DFT results

Formula; Case; Functional; Remark; ΔBE(Cl 2p3/2) vs. Cl bonded to Ti in TiCl4(g) (adsorbate-free surface work function Φ added) [eV]; ΔBE_initial(Cl 2p3/2) vs. Cl bonded to Ti in TiCl4(g), with Φ of the adsorbate-free surface added [eV]; Electronic relaxation part of the work-function-corrected chlorine 2p3/2 XPS shift vs. Cl attached to Ti in TiCl4 vapour (Φ of the adsorbate-free surface added) [eV]
Ru(0001)-(2×2) with 0.25 ML of O in hcp sites; "Cl atom (bonded to Ti, and to Ru of the surface; one of 2 alike) of intact adsorbed TiCl4, coverage 0.99 × 10¹⁴ cm⁻²"; r2SCAN ΔSCF on r2SCAN+rVV10 geometries; "not checked against measurements; partly dissociated, with a bond stretched by over 18%; at best metastable, as a reacted form is lower; a bond of the surface opens"; -2.60; -0.14; -2.46